First-principles data

[DFT-PBE] NaYAgIn [P4mm]: near-Fermi-level density of states (DOS, window half-width ≈ 0.2 eV) = 0.648 states/eV per atom
[DFT-PBE] Ba4AlFeNb2O12 [Amm2]: D_calc = 6.219 g/cc, mean nearest-neighbour distance = 2.125 Å, cell parameter a = 8.206 Å, b-axis length = 8.079 Å, cell length c = 8.136 Å, mean bond length at the Fe site for 6-fold coordination = 2.110 Å
[HSE06@PBE] Li2CaGeO4(100) slab [I-42m, tetragonal], 5.1-Å-thick slab: EA = 3.09 eV
[SevenNet-0 (machine-learned potential)] LiMnAs [P4/nmm, tetragonal], neutral V_Mn center, 24-atom supercell, elemental reference states: formation energy E_f = 0.30 eV
[DFT-r2SCAN] ScAgSn [P31m], In substituting for Sn (next to 6 Ag and 3 Sc), 1 in 9: cell parameter a = 7.152 Å, cell length c = 4.324 Å, mean dopant-site bond length (CN = 9) = 2.877 Å, change in cell volume per atom = -0.116 %
[DFT-PBEsol] RhCo4 [I4/m], (110) surface, 4.0 Å film: mean nearest-neighbour distance = 2.354 Å, film thickness (nucleus to nucleus) = 2.906 Å, min. internuclear distance = 2.328 Å
[rSCAN] rutile SnO2(100) slab, 11.9-Å-thick slab: EA = 6.59 eV; vs experiment: SnO2 (P42/mnm): electron affinity 4.8 eV
[SevenNet-l3i5 (machine-learned potential)] InGaO3 [R32, rhombohedral]: formation energy per atom = -1.65 eV atom⁻¹
[DFT-PBEsol] RhPtAl2(110) slab [P4/mmm, tetragonal], 6.6-Å-thick slab: near-Fermi-level density of states (DOS, window half-width ≈ 0.2 eV) = 0.327 states/eV per atom
[SevenNet-0+D3(BJ) (machine-learned potential)] BiSbGa2Te6 [Pm] (remark: without LO-TO splitting): highest Γ-point phonon frequency = 193 cm⁻¹
[DFT-PBEsol] Sc2AlInN4 [P2/m, monoclinic]: electron band mass = 0.41 m₀
[DFT (LDA)] Cd2ZnSTe2 [Imm2], (010) surface, 6.5 Å film: E_surf = 0.44 J m-2
[DFT-PBE] SnSi2O6 [C222, orthorhombic] (remark: doubtful: the cell and its end members may not have kept one structure): mixing energy relative to SiO2 and SnO2 in the P6422 structure = 4.085 meV atom⁻¹
[DFT-PBE] TiVO4(010) slab [Cmmm, orthorhombic], 9.9-Å-thick slab: E_surf = 0.36 J m-2
[rev-vdW-DF2] alpha-GeSe, sheet, 1-layer (remark: doubtful): cleavage energy = 0.46 J m-2
[DFT-r2SCAN] Cu2GeSe3 [Cm, monoclinic], Bi_Ge center, 1 of 5 replaced (remark: doubtful: it includes the strain energy of another functional's geometry): ΔE_sub = 0.38 eV